First-principles data

According to PET-OMat-S (machine-learned potential), Nb-site vanadium in a sheet of NbWS$_{4}$ (site fraction 1/6) has a substitution energy of 0.51 eV. At the HSE06@PBE level, the (110) surface of Ga2PAs (Pmc21) (10.3 Å film) shows a conduction band minimum below the vacuum level of 3.58 eV. According to PBE, the WC-type NbN (11-20) surface (P-6m2, no. 187) (thickness t = 13.3 Å) has a mean NN distance of 2.184 angstrom, a distance between the top and bottom atomic planes of the slab of 11.65 angstrom and a minimum distance between any two atoms of 2.058 angstrom. According to rVV10, a 2D sheet of 3R-NbS$_{2}$ (5-layer stack) has a DOS within ~0.2 eV of E$_{F}$ of 0.983 states/eV per atom. At the PBE level, the trigonal InGa$_{2}$Al$_{3}$Sb$_{6}$ (10-10) surface (P31m, no. 157) (thickness t = 13.3 Å) shows a mean NN distance of 2.690 angstrom, a distance between the top and bottom atomic planes of the slab of 11.92 angstrom and a minimum distance between any two atoms of 2.639 angstrom. At the r2SCAN level, trigonal CoAgCu$_{2}$ (P3m1, no. 156) shows a volume per atom of 13.0 A^3/atom. According to SevenNet-0 (machine-learned potential), cubic Nb$_{3}$Bi (Pm-3n, no. 223) has a shear modulus (VRH average) of 29.02 GPa, a Hill-averaged Young's modulus of 80.65 GPa, a single-crystal elastic constant C11 of 196.3 GPa, a single-crystal elastic constant C12 of 84.92 GPa, a single-crystal elastic constant C44 of 18.16 GPa and a ν (Hill average) of 0.390. According to PET-OMat-S (machine-learned potential), a neutral vacancy on the Li sublattice in rhombohedral LiGaSe$_{2}$ (R3m, no. 160) (28-atom supercell, referenced to the pure elements) has a defect formation energy of 2.74 eV. According to LDA, the (100) surface of RuRh (C2) (5.7 Å film) (remark: doubtful: it includes the strain energy of another functional's geometry) has a surface formation energy of 3.33 J/m2. At the PBE level, rhombohedral CSi$_{3}$ (R3m, no. 160) (remark: doubtful) shows a DOS within ~0.4 eV of E$_{F}$ of 0.206 states/eV per atom. According to PBE, a neutral interstitial O atom in B1 ScN (32 atoms per supercell) has a largest displacement of a host atom of 0.375 angstrom. At the r2SCAN level, monoclinic Sn$_{3}$Ge$_{4}$SeTe$_{6}$ (Cm, no. 8) shows a cell parameter a of 7.834 angstrom, a cell length b of 4.270 angstrom and a unit cell dimension c of 24.96 angstrom. According to PBE, the orthorhombic ZrSi$_{3}$O$_{8}$ (010) surface (Cmmm, no. 65) (thickness t = 9.5 Å) (remark: doubtful: it includes the strain energy of another functional's geometry) has a surface formation energy of 0.95 J/m2. At the rev-vdW-DF2 level, a sheet of Ge4SSe3 (Pmc21) (1 layer) shows a conduction band minimum below the vacuum level of 3.49 eV. At the r2SCAN+D3(BJ) level, a neutral vacancy on the Se sublattice (site 4 of 5) in monoclinic ordered HfSnS$_{1.5}$Se$_{2.5}$ (Pm, no. 6) (24 atoms per supercell) (remark: doubtful) shows a total spin moment per cell of 0.227 μB and a largest on-site spin moment of 0.041 μB. At the PBE level, a thin film exposing the (0001) face of TaGe$_{2}$ (≈11 Å thick, Ge → As substitution at the outermost Ge sites) shows a DOS within ~0.2 eV of E$_{F}$ of 0.315 states/eV per atom.